DFT results

Q: What does HSE06 ΔSCF on r2SCAN geometries give for a Zn atom (with a share of the trapped electrons; neighbours O at 1.92, 1.92 and 1.98 Å; nearest metal Ga at 2.51 Å; 4.36 Å from the defect) at an O vacancy holding one H (charge -1; as H on metal; the missing O was bonded to 2 In, 1 Ga and 1 Zn; nearest metals In at 2.0 Å, In at 2.2 Å, Ga at 2.2 Å, Zn at 2.3 Å and Ga at 3.5 Å) in amorphous In-Ga-Zn oxide (In:Ga:Zn = 1:3:2) (remark: not checked against measurements; a learned potential made the glass; metals trap two of the electrons, and in HSE06 such forms are almost never as stable as charge +1; without the cell's charged background, about 0.2 eV higher per unit of positive charge)?
A: The Zn 2p core-level shift (CLS) from the mean Zn binding energy in the pristine film is 0.21 eV.

Task: estimate the DD-r2SCAN result for Mg on Ga's site next to interstitial H in zinc-blende GaP (F-43m) (in its lowest form at each charge) (remark: not checked against measurements).
Answer: relaxation volume in charge state 0 15.3 Å³, dE_f/dε for biaxial strain in the (001) plane, tension positive, q = 0 -99 meV/%, lowest slope of formation energy vs. tensile strain among defect orientations, uniaxial stress along [110], charge 0 -51 meV/% and strain sensitivity of the defect formation energy under [110] uniaxial tensile stress, signed maximum over orientations (q = 0) -46 meV/%

Task: estimate the LC-ωPBE-D3(BJ)/SMD//B3LYP-D4 result for the Ge–H bond-breaking reaction of SiGe with HF in aqueous media (cluster model: Ge(SiH₃)F₂–H) (3 extra explicit H2O, [etchant] = 1 M, associative pathway) (remark: this method missed its lab check; the change with temperature is unreliable; ωB97M-V's barriers for Ge and SiGe are far above those from measured etch rates).
Answer: decadic logarithm of the Eyring–Polanyi rate per bond in s⁻¹ at 80 °C with etchant at 1 mol dm⁻³ -7.2

Task: estimate the HSE06 (relaxed in HSE06) result for the O-site N dopant in amorphous InGaZnO (In/Ga/Zn = 3/1/1) (E_F = E_CBM, μ referenced to ½N₂ and ½O₂) (remark: a learned potential made the glass; not checked against measurements, and a related check on crystals missed).
Answer: standard deviation of the formation energy over sites, charge state +1 0.49 eV, standard deviation of the formation energy over sites, charge state 0 0.28 eV and standard deviation of the formation energy over sites, charge state -1 0.23 eV